With r2SCAN+U, we obtain for MnMgF5 in P21/c a magnetic moment of 0.00 μB per atom.

Calculations on UBa2F8 in I4/mmm with r2SCAN+U yield a magnetic moment of 0.18 μB per atom.

Calculations on GaIn2Ba8 in C2/m with DFT (r2SCAN) yield a magnetic moment of 0.10 μB per atom.

With r2SCAN+U, we obtain for FeSr4SbO8 in Cmmm a magnetic moment of 0.00 μB per atom.

With DFT (r2SCAN), we obtain for Mn5GeSi2 in Amm2 a magnetic moment of 1.79 μB per atom.

With r2SCAN+rVV10, we obtain for Cs2Pd2NpSe4 in C2/m a magnetic moment of 0.33 μB per atom.

With DFT (r2SCAN), we obtain for Ag3Na4Cl8 in C2/m a magnetic moment of 0.02 μB per atom.

With r2SCAN+U+rVV10, we obtain for SnMn5Br12 in C2/m a magnetic moment of 0.28 μB per atom.

Calculations on Cr2O3 in R-3 with r2SCAN+U yield a magnetic moment of 0.00 μB per atom.

With DFT (r2SCAN), we obtain for Co2Zr2Si in C2/c a magnetic moment of 0.00 μB per atom.

With DFT (r2SCAN), we obtain for PuCeO4 in R-3m a magnetic moment of 0.67 μB per atom.

Calculations on ordered TiTa0.5Nb0.5 in P4/mmm with DFT (r2SCAN) yield a magnetic moment of 0.00 μB per atom.

With r2SCAN+rVV10, we obtain for C12H12CuN4O4 in C2/c a magnetic moment of 0.03 μB per atom.

With DFT (r2SCAN), we obtain for Ba2CdAmO6 in Fm-3m a magnetic moment of 0.00 μB per atom.

Calculations on CaBi2NiO6 in P21/c with r2SCAN+U yield a magnetic moment of 0.00 μB per atom.

Calculations on Ca3Cr2H12 in P-3m1 with DFT (r2SCAN) yield a magnetic moment of 0.00 μB per atom.

With DFT (r2SCAN), we obtain for CoVAs in Pnma a magnetic moment of 0.00 μB per atom.

With r2SCAN+rVV10, we obtain for PuU3Cs4S8 in R-3m a magnetic moment of 0.88 μB per atom.

Calculations on ZnCu2Sc8 in C2/m with DFT (r2SCAN) yield a magnetic moment of 0.13 μB per atom.

With DFT (r2SCAN), we obtain for GaNi6Ge in P4/mmm a magnetic moment of 0.17 μB per atom.

Calculations on CuCoTi6 in I4/mmm with DFT (r2SCAN) yield a magnetic moment of 0.00 μB per atom.

With DFT (r2SCAN), we obtain for Ti3N2 in P-3m1 a magnetic moment of 0.11 μB per atom.

With r2SCAN+rVV10, we obtain for NiIn2Te4 in P1 a magnetic moment of 0.00 μB per atom.

With DFT (r2SCAN), we obtain for SrMnGe2 in P21/m a magnetic moment of 0.00 μB per atom.